t-ZrO2, -0.75% uniaxial strain parallel to [110] by rigid-ion Morse (force field) (remark: doubtful) -> E(ε) − E(0) 1.252 meV atom⁻¹, axial stress under uniaxial loading (tensile positive) -4.860 GPa
Ta-Al compound TaAl5 (R-3c), +2.25% uniaxial strain parallel to [0001] by GGA-PBE (remark: doubtful) -> E(ε) − E(0) 6.025 meV atom⁻¹
Na2Si2O5 (P4/mmm), biaxially strained by -1% in the (100) plane by GGA-PBEsol -> E(ε) − E(0) -0.017 meV atom⁻¹, mean biaxial stress (tension positive) -0.305 GPa
HfTaSi4 (F222), +1.2% shear strain between [100] and [010] by PET-OMat-S (machine-learned potential) -> E(ε) − E(0) 0.714 meV atom⁻¹, stress in shear 1.230 GPa